At the LDA level, GeBi2Sb2Te7 in P3m1 (remark: doubtful: the gap is so narrow that the bands may be crossed or inverted) shows a calculated band-gap energy of 0.10 eV.
According to r2SCAN, K2LiSb in Cmcm has a ΔE_f of -0.62 eV atom⁻¹.
At the r2SCAN level, Rb2CdGeSe4 in I-4 (+1.5% shear deformation between [100] and [001]) shows an electron band mass of 0.33 m0.
According to r2SCAN, Sc8Au6ZnIn in C2/m has a N(E) within ~0.4 eV of E_F of 0.697 states/eV per atom.
According to optPBE-vdW, rhombohedral KNbO3 in R3m (+2.25% shear deformation between [11-20] and [1-100]) has a strain energy E_s of 1.435 meV/atom and a shear component of the stress tensor of 1.564 GPa.
At the HSE06+D3 level, C6H11NO2 in Pna21 shows a calculated band-gap energy of 6.61 eV.
At the r2SCAN level, Pb5Si10C in P3m1 (fixed Sn5Si10C cell) shows an average nearest-neighbor distance ⟨d_NN⟩ of 2.373 angstrom and a ⟨d_NN⟩ (Pb site, 4-fold coordination) of 2.635 angstrom.
According to PET-OMat-S (machine-learned potential), K2CdGeSe3S in Cmc2_1 has a bulk modulus B of 20 GPa.
Measurements on MnPd3 (I4/mmm) find an ordered moment of 4.1 μB (tetragonal, for Mn, 77 K). According to optB86b-vdW, D023 MnPd3 in I4/mmm (remark: not the ground state) has a N(E) within ~0.2 eV of E_F of 0.967 states/eV per atom, a spin polarization ratio near the Fermi energy of 5.37 % and a largest atomic spin magnetic moment of 3.848 μB.
At the rev-vdW-DF2 level, InS2 in P-3m1 shows a bulk modulus B of 59 GPa.
At the rVV10 level, SbPTe in P4/nmm shows a lowest Γ-point phonon frequency excluding acoustic modes (imaginary reported as negative) of -340.2 1/cm.
According to rSCAN, Zr6GeSb2 in P-62m (P-62m order with 42% unlike pairs) has a N(E) within ~0.4 eV of E_F of 0.553 states/eV per atom.
According to PET-OMat-S (machine-learned potential), CaPtAl4Ge2 in R-3m has a Hill-averaged shear modulus G_H of 33.46 GPa, a polycrystalline Young's modulus (Hill) of 86.11 GPa, a C11 of 116.8 GPa, a C12 of 37.61 GPa, a C13 of 49.86 GPa and a C33 of 98.01 GPa.
At the LDA level, Sc3C2 in R-3m (remark: doubtful: it includes the strain energy of another functional's geometry) shows a ΔE_f of -0.47 eV atom⁻¹.
According to r2SCAN, Ac2SeTeBr2 in P-3m1 (remark: doubtful: the cell is unstable against strain in DFT) has a C11 of 55.77 GPa, a C12 of 98.88 GPa, a C13 of 22.46 GPa, a C33 of 59.03 GPa and a C44 of 14.63 GPa.
At the PBEsol level, Ba2CePuO6 in Fm-3m shows a largest atomic spin magnetic moment of 3.355 μB.
According to r2SCAN, SrTaNiAs2 in I-4m2 (remark: without LO-TO splitting) has a highest Γ-point phonon frequency of 250 1/cm.
At the LDA level, C8H9NOS in P-1 (remark: doubtful) shows an electron band mass of 3.47 m0.
According to LDA, Ca4Zr3O10 in I4/mmm (under 2 GPa) has a calculated band-gap energy of 3.01 eV.
At the PET-OMat-S (machine-learned potential) level, Ta7Fe in Im-3m shows a lowest Γ-point phonon frequency excluding acoustic modes (imaginary reported as negative) of 64.36 1/cm.
According to PBEsol, ScSeF in C2/m has a directional harmonic mean hole mass ⟨1/m_h*⟩⁻¹ of 0.716 m0.
According to WC, SnPbGe3Si in Cm (Cm atomic arrangement with 57% mixed pairs) (remark: doubtful: it includes the strain energy of another functional's geometry) has an energy relative to the Cm ordering with 71% unlike pairs of 1.682 meV/atom.
At the AM05 level, BaPb3S4 in P4/mmm (remark: doubtful: the cell is unstable against strain in DFT) shows a C44 of 15.28 GPa and a ν_VRH of 0.282.
At the r²SCAN+D3(BJ) level, He in Fm-3m (remark: doubtful: two programs disagree under rVV10) shows a V/N of 40.5 Å³/atom.